Computed values

Q: What does r²SCAN+rVV10 give for a loss peak (mostly the antisymmetric deformation of CH3 bonded to Si) in the infrared difference spectrum (after less before, reacting groups only, field normal to the surface, 20 cm-1 line width) of the step O-SiMe3* + AlCl3 → O-AlCl2* + SiMe3Cl (earlier: SiMe3(NMe2) binds at O-H and loses NMe2 as HNMe2) on α-cristobalite SiO2(101) with 4.9 single silanols per nm² (1.6 nm² cell) (remark: not checked against measurements; the product may have lower forms)?
A: The I_IR lost per cell (one line of equal height) is 7.8 km/mol.

Task: estimate the r²SCAN+rVV10 result for a loss peak (mostly the scissor of SH2 bonded to Zn) in the infrared difference spectrum (after less before, reacting groups only, field normal to the surface, 20 cm-1 line width) of the step S-H* + HfCl4 → S-HfCl3* + HCl on zinc-blende ZnS(110), with one H2S for each top Zn, a third of them split into SH and H (1.2 nm² cell) (remark: not checked against measurements; the product may have lower forms).
Answer: I_IR lost per cell (one line of equal height) 1.7 km/mol

Q: What does r²SCAN+rVV10 give for a loss peak (mostly the O-H stretch of OH bonded to Hf) in the infrared difference spectrum (after less before, reacting groups only, field normal to the surface, 20 cm-1 line width) of the step O-H* + MoOCl4 → O-MoOCl3* + HCl on hydroxyl-terminated monoclinic HfO2(-111) with 2.3 terminal and 2.3 bridged OH per nm² (1.3 nm² cell) (remark: not checked against measurements; other bonds also changed, which the equation doesn't show; the product may have lower forms)?
A: The I_IR lost per cell (one line of equal height) is 13 km/mol.

Task: estimate the r²SCAN+rVV10 result for a loss peak (mostly the symmetric N-H stretch of weakly hydrogen-bonded NH2 bonded to Al) in the infrared difference spectrum (after less before, reacting groups only, field normal to the surface, 20 cm-1 line width) of the step N-H* + N-Hf(NH2)3* → (N)2Hf(NH2)2* + NH3 (earlier: HfCl4 binds at N-H and loses Cl as HCl, then NH3 replaces the grafted group's Cl with NH2, releasing HCl (three times)) on AlN(10-10) with all Al on-top sites singly occupied by NH2 and all N on-top sites by H (0.9 nm² cell) (remark: not checked against measurements; the product may have lower forms).
Answer: I_IR lost per cell (one line of equal height) 10 km/mol

Q: What does r²SCAN+rVV10 give for a loss peak (mostly the Si-H stretch of SiH bonded to three Si) in the infrared difference spectrum (after less before, reacting groups only, field normal to the surface, 20 cm-1 line width) of the step Si-H* + Mo(NtBu)2(NMe2)2 → Si-Mo(NtBu)2(NMe2)* + HNMe2 on Si(100)-(2×1) with the dangling bond of each dimer atom saturated by H (1.2 nm² cell) (remark: not checked against measurements; the product may have lower forms)?
A: The I_IR lost per cell (one line of equal height) is 70 km/mol.

Task: estimate the r²SCAN+rVV10 result for a loss peak (mostly the O-H stretch of OH bonded to two Al; the lower in wavenumber of 2 such) in the infrared difference spectrum (after less before, reacting groups only, field normal to the surface, 20 cm-1 line width) of the step O-H* + Si(nPr)Cl3 → O-Si(nPr)Cl2* + HCl on hydroxylated alpha-Al2O3 (0001) carrying 15.3 × 10¹⁴ bridging OH/cm² (1.4 nm² cell) (remark: not checked against measurements; the product may have lower forms).
Answer: I_IR lost per cell (one line of equal height) 6.1 km/mol

Q: What does r²SCAN+rVV10 give for a loss peak (mostly the N-H stretch of hydrogen-bonded NH2 bonded to Hf and Si) in the infrared difference spectrum (after less before, reacting groups only, field normal to the surface, 20 cm-1 line width) of the step N-H* + N-HfCl3* → (N)2HfCl2* + HCl (earlier: HfCl4 binds at N-H and loses Cl as HCl) on (0001) face of beta-Si3N4 carrying 6.0 NH2 sites and 6.0 NH sites per nm² (1.5 nm² cell) (remark: not checked against measurements; the product may have lower forms)?
A: The I_IR lost per cell (one line of equal height) is 30 km/mol.